{"formula": "(CH₃)₃CNH₂(ad) → CH₃C(CH₂)(CH₃)NH₂(ad) + H(ad) on Cp/Rh(111) (Cp precoverage 1.9 × 10¹⁴ cm⁻²)", "case": "1.57 nm² cell", "xc": "rev-vdW-DF2", "remark": "this method missed its lab check on clean surfaces' barriers; the clean surface's cell may differ in width", "energy of the transition state less that on the clean surface, both relative to the gas [eV]": 0.33}
{"formula": "zinc-blende GaP", "sg": "F-43m", "case": "vacancy of P, net spin 0 μB at charge +1 and 1 μB at charge 0", "xc": "r2SCAN meta-GGA", "remark": "one charge is never the lowest (negative U); this method missed its lab check", "transition level above valence band (+1/0) [eV]": 0.99, "transition level below conduction band (+1/0) [eV]": 0.86}
{"formula": "the reaction CH3CH2I* → CH2CH2I* + H* on Ru(0001) precovered with 0.6 cymene per nm²", "case": "1.59 nm² cell, cymene: p-cymene", "xc": "optB88-vdW//rev-vdW-DF2", "remark": "the same calculation in rev-vdW-DF2 missed its lab check on clean surfaces' barriers; any barrier to entering the layer is left out; the saddle is mainly another motion than the bond's breaking; a reactant or product has no intact minimum; further bonds break past the saddle", "energy of the transition state relative to the gas-phase reactant [eV]": -1.16}
{"formula": "clean InP(111)A-(2×2) surface", "case": "reaction Zn(CH3)2(g) → ZnCH3* + CH3* (dissociative adsorption; ZnCH3 goes to the P atom and CH3 to the In atom) at two bonded surface atoms (bare In and bare P), 1.80 nm² cell", "xc": "r2SCAN+rVV10", "Bader charge of the reacting In atom at the transition state [e]": 0.95, "Bader charge of the reacting P atom at the transition state [e]": -0.92, "Bader charge of the reacting Zn atom at the transition state [e]": 0.83, "Bader charge of the reacting C atom at the transition state [e]": -0.48}